{"compound": "Tl2MgSnTe4", "space_group": "I-42m", "system": "(100) surface", "method": "r²SCAN+rVV10", "surface energy [J/m2]": 0.31}
{"compound": "(110)-oriented Li2PbSiTe4 surface", "space_group": "I-42m, no. 121", "method": "r²SCAN+rVV10", "remark": "may be polar", "surface energy [J/m2]": 0.59}
{"compound": "Na3AlF6", "space_group": "R3", "system": "(10-17) surface", "method": "DFT-r2SCAN", "surface energy [J/m2]": 0.57}
{"compound": "(0001)-oriented TlBi3Te2I6 surface", "space_group": "R-3m, no. 166", "method": "r²SCAN+rVV10", "surface energy [J/m2]": 0.12}
{"compound": "Na3BiSe3", "space_group": "P213", "system": "(100) surface", "method": "r²SCAN+rVV10", "surface energy [J/m2]": 0.41}
{"compound": "(10-1)-oriented Hf3SnO8 surface", "space_group": "P2, no. 3", "method": "DFT-r2SCAN", "surface energy [J/m2]": 2.16}
{"compound": "(101)-oriented Ba2MoO5 surface", "space_group": "I4cm, no. 108", "method": "DFT-r2SCAN", "surface energy [J/m2]": 0.41}
{"compound": "HfZrRu2", "space_group": "Fm-3m", "system": "(211) surface", "method": "DFT-r2SCAN", "surface energy [J/m2]": 2.57}
{"compound": "K3As4OBr2Cl4F7", "space_group": "P1", "system": "(011) surface", "method": "DFT-r2SCAN", "surface energy [J/m2]": 0.13}
{"compound": "(112)-oriented MgInN2 surface", "space_group": "I-42d, no. 122", "method": "r²SCAN+rVV10", "surface energy [J/m2]": 0.61}
{"compound": "(01-18)-oriented Hf2Zr2CN3 surface", "space_group": "R-3m, no. 166", "method": "DFT-r2SCAN", "surface energy [J/m2]": 1.69}
{"compound": "(001)-oriented Mn3Fe surface", "space_group": "Pmmm, no. 47", "method": "DFT-r2SCAN", "surface energy [J/m2]": 1.74}
{"compound": "SrPdO3", "space_group": "Pnma", "system": "(001) surface", "method": "r²SCAN+rVV10", "surface energy [J/m2]": 1.49}
{"compound": "Ag2CdSiTe2Se2", "space_group": "C2", "system": "(101) surface", "method": "r²SCAN+rVV10", "surface energy [J/m2]": 0.41}
{"compound": "(111)-oriented Ba2AgP surface", "space_group": "Fm-3m, no. 225", "method": "r²SCAN+rVV10", "remark": "may be polar", "surface energy [J/m2]": 0.70}
{"compound": "(331)-oriented TiB12 surface", "space_group": "Fm-3m, no. 225", "method": "DFT-r2SCAN", "surface energy [J/m2]": 2.47}
{"compound": "CaSe (calcium selenide)", "space_group": "P63/mmc, no. 194", "system": "(10-12) face", "method": "DFT-r2SCAN", "surface energy [J/m2]": 0.70}
{"compound": "Ac2O3", "space_group": "P-3m1", "system": "(0001) surface", "method": "DFT-r2SCAN", "surface energy [J/m2]": 0.82}
{"compound": "(100)-oriented Li2Ba4SrGa2P4H2S2 surface", "space_group": "Pc, no. 7", "method": "DFT-r2SCAN", "surface energy [J/m2]": 0.29}
{"compound": "Bi2O2(TeO3)", "space_group": "Cm", "system": "(11-1) surface", "method": "DFT-r2SCAN", "surface energy [J/m2]": 0.33}
{"compound": "(111)-oriented LiCoB4 surface", "space_group": "Pbam, no. 55", "method": "DFT-r2SCAN", "surface energy [J/m2]": 1.93}
{"compound": "(001)-oriented Ca4MgS5 surface", "space_group": "Immm, no. 71", "method": "DFT-r2SCAN", "surface energy [J/m2]": 0.47}
{"compound": "(01-12)-oriented La6BiS7 surface", "space_group": "R3, no. 146", "method": "DFT-r2SCAN", "surface energy [J/m2]": 0.68}
{"compound": "AcInGa", "space_group": "P63mc", "system": "(20-23) surface", "method": "r²SCAN+rVV10", "surface energy [J/m2]": 1.08}
{"compound": "Y7ZrW4N16", "space_group": "R-3m", "system": "(0001) surface", "method": "DFT-r2SCAN", "surface energy [J/m2]": 1.39}
{"compound": "(101)-oriented Nb5TcNi2B6 surface", "space_group": "Cm, no. 8", "system": "spin polarization neglected", "method": "DFT-PBEsol", "surface energy [J/m2]": 3.51}
{"compound": "AgSbTe2", "space_group": "Fd-3m", "system": "(110) surface", "method": "DFT-r2SCAN", "surface energy [J/m2]": 0.29}
{"compound": "Sr2MgTeO6", "space_group": "I4/m", "system": "(100) surface", "method": "DFT-r2SCAN", "surface energy [J/m2]": 1.37}
{"compound": "(203)-oriented Rb3KLi2Fe2F12 surface", "space_group": "P4/nmm, no. 129", "method": "DFT-r2SCAN", "surface energy [J/m2]": 0.45}
{"compound": "(112)-oriented YTcRu surface", "space_group": "Cmcm, no. 63", "method": "DFT-r2SCAN", "surface energy [J/m2]": 1.95}
{"compound": "(11-20)-oriented BiSbTe4 surface", "space_group": "P3m1, no. 156", "method": "DFT-r2SCAN", "surface energy [J/m2]": 0.39}
{"compound": "KCu2Te2", "space_group": "I4/mmm", "system": "(001) surface", "method": "DFT-r2SCAN", "surface energy [J/m2]": 0.27}